When HgS (F-43m) is measured, the C11 is 81.3 GPa (β, 300 K), the C12 is 62.2 GPa (β, 300 K) and the C44 is 26.4 GPa (cubic). PET-OMat-S (machine-learned potential) gives beta-mercury(II) sulfide (F-43m) a G_VRH of 17.30 GPa, an E_Hill of 46.21 GPa, an elastic modulus C11 of 59.51 GPa, an elastic modulus C12 of 40.67 GPa, an elastic modulus C44 of 25.96 GPa and a Hill-averaged Poisson ratio of 0.336.